Calculated properties

Fe68W12Hf11P9 amorphous alloy (at.%)
functional: DFT (r2SCAN)
remark: a learned potential made the glass
harmonic heat capacity (500 K): 0.291 J/(g K)
harmonic heat capacity (600 K): 0.294 J/(g K)